| Compound | Space group | Case | Method | Result |
|---|---|---|---|---|
| Bi6MoO12 | R-3 | (11-20) surface | r2SCAN | E_ads(H) on an anion -0.08 eV |
| Al2AsP | P-4m2 | interstitial Ni | r²SCAN, against HSE06's band edges | E_C − E_D 1.29 eV; ionization energy of the deepest defect level, measured from the nearer band edge 0.63 eV |
| Sc2Zr2Co2In5 | P2/m, #10 | - | r2SCAN | mean atomic volume 20.3 Å^3/atom |
| Si4AsTe5 | Immm, #71 | - | r²SCAN+rVV10 | net magnetic moment μ 0.00 μB per atom |
| Hf3V2Ga6 | Pmmn | - | r2SCAN | modulus of rigidity (G) 86 GPa; elastic modulus (E) 208 GPa |
| BeGeSb2 | I-42d, #122 | - | r²SCAN+rVV10 | theoretical density 5.37 g/cc; decomposition energy ΔE_d (compound minus competing phases) 16 meV/atom; E_coh per atom 3.36 eV atom⁻¹ |
| MgMo2O7 (magnesium dimolybdate) | P2_1/c, #14 | Li_Mg center | the study of a defect (r²SCAN, against HSE06's band edges, with one trapped carrier's self-interaction removed) | defect formation energy at mid-gap under the most favorable growth conditions 1.30 eV |
| Ag16Ge7O20(CO4) | P1 | (101) surface | r2SCAN | surface energy 0.65 J/m^2 |
| SrIrAl4Ge2 | P4/mmm | no spin | r2SCAN | theoretical density 5.81 g/cc; E_coh per atom 4.54 eV atom⁻¹; total DOS at the Fermi energy 0.183 per eV per atom |
| CaMg2Bi2 | P-3m1, #164 | - | HSE06 | theoretical smallest direct gap 1.13 eV |
| ZrMnFe | Amm2, #38 | - | r2SCAN | formation energy -0.14 eV atom⁻¹ |
| RuPS | P2_1/c, #14 | - | r²SCAN+rVV10 | modulus of rigidity (G) 131 GPa; elastic modulus (E) 319 GPa |